DFT results

With DFT (r2SCAN), we obtain for RuLiO3 (space group R32) a total magnetic moment per atom of 0.00 μ_B/atom.

With r²SCAN+rVV10, we obtain for ArFe2F6 (space group Fd-3m) a mass per unit volume of 3.22 g/cm³, a ΔE vs. competing phases of 27 meV per atom and an E_coh of 4.02 eV per atom.

Calculations on BiLu2O2 (space group I4/mmm) with DFT (r2SCAN) yield a B0 of 81 GPa.

With r²SCAN+rVV10, we obtain for AgYS2 (space group I41md) a cell volume per atom of 21.6 A^3/atom.

Calculations on barium iodide (space group P4/nmm) with vdW-DF-cx yield a calculated band gap of 2.58 eV.

Calculations on ZnMnTi2O6 (space group R3) with DFT (r2SCAN) yield a shear modulus G of 76 GPa and a Young's modulus of 199 GPa.

With PBE+U, we obtain for CrMn2NaO6 (space group C2/c) (remark: the magnetic order is undecided) a maximum local moment m_max of 2.88 Bohr magnetons, a net magnetization of 0.82 T and an energy advantage of parallel spin alignment over the best alternative arrangement of 0.0 meV per magnetic atom.

With r²SCAN+D4, we obtain for S2O3F4 (space group P1) a total magnetic moment per atom of 0.00 μ_B/atom.

With DFT (r2SCAN), we obtain for InRhU (space group P-62m) a mass per unit volume of 11.83 g/cm³, a ΔE vs. competing phases of 20 meV per atom, an E_coh of 4.96 eV per atom and a density of states at the Fermi level of 0.99 per eV per atom.

With DFT (r2SCAN), we obtain for MnLaGeH (space group P4/nmm) a mass per unit volume of 6.26 g/cm³, a ΔE vs. competing phases of -81 meV per atom, an E_coh of 4.11 eV per atom and a density of states at the Fermi level of 0.02 per eV per atom.

With r²SCAN+U, we obtain for ThCoI5Br (space group P-1) a total magnetic moment per atom of 0.00 μ_B/atom.

Calculations on CsK3F4 (space group I4132) with hybrid DFT (HSE06) yield a calculated band gap of 7.66 eV.